DFT-PBEsol run on Pt7Si4 [#44], (100) in-plane biaxial strain of +1% finished: DOS near E_F (about ±0.4 eV) = 0.324 states/eV per atom, ΔE vs. the undeformed cell = 0.989 meV atom⁻¹, mean in-plane stress σ_∥ (positive = tensile) = 1.320 GPa
PBE+U run on MoV3O8 [#8], pressurized to 6 GPa finished: DOS near E_F (about ±0.4 eV) = 0.309 states/eV per atom
DFT (LDA) run on Hf2TiNb3N6 [P3m1] finished: DOS near E_F (about ±0.4 eV) = 0.403 states/eV per atom
DFT-PBEsol run on HfZr2NbO8 [Pmm2], +2% biaxial strain in the (001) plane (remark: doubtful) finished: DOS near E_F (about ±0.4 eV) = 0.249 states/eV per atom
DFT-PBEsol run on Nb2AsP [#8], [001] axis strained uniaxially by -1% finished: DOS near E_F (about ±0.4 eV) = 0.266 states/eV per atom, ΔE vs. the undeformed cell = 1.143 meV atom⁻¹, axial stress under uniaxial loading (tensile positive) = -2.237 GPa
BLYP run on BaFeO3 [#221], non-spin-polarized (remark: doubtful) finished: DOS near E_F (about ±0.4 eV) = 1.297 states/eV per atom
DFT (r2SCAN) run on Ba3SrZr2Nb2O12 [I4mm], +0.5% uniaxial strain along [001] finished: DOS near E_F (about ±0.4 eV) = 0.202 states/eV per atom
DFT-PBE run on PtNi3Si8 [R-3m] finished: DOS near E_F (about ±0.4 eV) = 0.299 states/eV per atom
DFT-PBEsol run on MoCrB4 [#191], [1-100] axis strained uniaxially by +2.25% finished: DOS near E_F (about ±0.4 eV) = 0.482 states/eV per atom, maximum atom-resolved spin moment = 1.740 μB
GFN1-xTB (tight binding) run on Zr2CuSe4 [Fd-3m] finished: DOS near E_F (about ±0.4 eV) = 0.864 states/eV per atom, polycrystalline shear modulus in the Voigt-Reuss-Hill approximation = 22.24 GPa, E_VRH = 60.34 GPa, elastic tensor component C11 = 94.35 GPa, elastic tensor component C12 = 57.94 GPa, elastic tensor component C44 = 25.43 GPa
PBE+D3(BJ) run on NbMoS3Se [P3m1] (remark: doubtful) finished: DOS near E_F (about ±0.4 eV) = 0.368 states/eV per atom
DFT-PBE run on MnFe2Pd3Ni6 [Pmm2] finished: DOS near E_F (about ±0.4 eV) = 0.799 states/eV per atom, degree of spin polarisation around E_F = -43.90 %, maximum atom-resolved spin moment = 3.508 μB